formula; symmetry; case; theory; work function [eV]; observed
(110) Rh4NiIn5 surface; P4/mmm; 8.8 Å film; PBEsol; 4.63; -
Ti5CN4; I4/mmm; (110) surface, 8.4 Å film; r²SCAN; 2.94; -
(110) Mn4Co3Ni surface; P4/mmm; 8.0 Å film; HSE06; 4.07; -
Ba2ZnIn; -; slab model of the (110) surface, about 14 Å thick, with Y for the outermost Ba; r²SCAN; 3.54; -
(0001) MgCu2Zn4 surface; R-3m; 6.2 Å film; r²SCAN+D3(BJ)-ATM; 4.16; -
LaFe2Si; -; slab model of the (11-20) surface, about 8 Å thick (on the ordered crystal's own axes), with Ni for the outermost Fe; PBEsol; 3.81; -
Sc5MoN6; C2/m; (010) surface, 9.3 Å film; rev-vdW-DF2; 2.87; -
HfIn2; -; slab model of the (001) surface, about 13 Å thick, with Ga for the outermost In; PBEsol; 3.98; -
(10-10) NiAs-type AlP surface; -; 9.3 Å film; HSE06; 5.99; -
(010) VO2 surface; P-1; 15.0 Å film; r²SCAN; 5.21; VO2 (P21/c): work function = 4.81 eV
(010) SrInSn4 surface; Immm; 14.0 Å film; PBEsol; 4.02; -
BaPdP; -; slab model of the (11-20) surface, about 8 Å thick (on the ordered crystal's own axes), with Sr for the outermost Ba; PBEsol; 3.60; -
(100) Si2C surface; I-4m2; 8.1 Å film; r²SCAN; 4.69; -
(10-10) Nb2Co3Al surface; P63/mmc; 12.6 Å film; PBEsol; 4.36; -
(100) SrNbIr surface; P4/nmm; 6.8 Å film; LDA; 2.63; -
(100) TaIr5 surface; Cmmm; 3.9 Å film; HSE06; 5.09; -